{"compound": "Pt2Al3", "space_group": "P-3m1", "system": "substrate-free layer, 2.08 nm thick, parallel to the (0001) plane, 20 atomic layers, both faces Al-terminated and cut 0.97 Å above the next Pt layer", "method": "PBEsol on rescaled r²SCAN geometries", "remark": "not checked against measurements", "excess energy over the bulk crystal (0 K) [eV/atom]": 0.154, "excess energy per nominal surface area (0 K) [J/m²]": 1.61}